uncoated wurtzite-phase ZnO (10-10), ordered monolayer of the phosphonic acid C2H7O3P (R-PO(OH)2 → RPO3H* + H*, R = ethyl, H* on a surface anion), areal density 3.98 nm⁻², 2-molecule supercell | r2SCAN+rVV10 on rev-vdW-DF2 geometries (remark: this kind of calculation missed its lab check; such changes were mostly too negative; a proton has passed between the heads, so the equation gives their average form) | change in work function on coating (the step in the vacuum level, with no band bending) -0.14 eV